Simulation summary

Formula, Case, Theory, Remark, Mean F-Si ICOHP for added F bonded to 1 Si [eV], "⟨ICOBI⟩(F–Si), added F, CN_Si = 1"
"HF-dosed β-Si3N4(0001) with 6.0 nm⁻² OH and 6.0 nm⁻² NH, at HF coverage 4.0 nm⁻²", 1.50 nm² supercell, r2SCAN+rVV10, "a rebuilt layer, which a real surface needn't reach; from a provisional projection; the starting surface has a lower form", -8.78, 0.64
monolayer F-terminated Si(111) (one F per top Si atom) after uptake of a further 10.4 F atoms per nm², 1.15 nm² supercell, r2SCAN+rVV10, "a rebuilt layer, which a real surface needn't reach; from a provisional projection", -8.66, 0.68
"restructured low-cristobalite SiO2(101) carrying NH2, after uptake of 3.7 HF nm⁻²", 1.63 nm² supercell, r2SCAN+rVV10, "from a provisional projection; the surface is metastable, as it has a lower form", -8.43, 0.61